First-principles data

LuY4 (I4/m) | rev-vdW-DF2 | average volume per atom: 30.7 Å3/atom
BeCd2Se3 (P3m1) | DFT (PBEsol) (remark: doubtful) | one-third of the trace of the high-frequency dielectric tensor: 7.348 | long-wavelength refractive index n∞ averaged over polarisation directions: 2.711